Computed values

Q: What does LAK on r²SCAN geometries give for an O atom (neighbours Ga at 1.87 Å (which has 3 O), Ga at 1.91 Å (4 O), In at 2.29 Å (6 O), In at 2.46 Å (6 O); 2.96 Å from the defect) at an O vacancy (charge +1; the missing O was bonded to 2 Ga and 2 Zn; nearest metals Zn at 1.8 Å, Ga at 2.1 Å, Ga at 2.4 Å, Zn at 2.6 Å and Ga at 3.1 Å) in reduced-density amorphous InGaZnO4 (ρ = 5.53 g cm⁻³) (remark: a learned potential made the glass; this form is never the stable one in HSE06)?
A: The net s spin on the atom (in its PAW sphere) is 0.003 electrons and the net p spin on the atom (in its PAW sphere) is 0.048 electrons.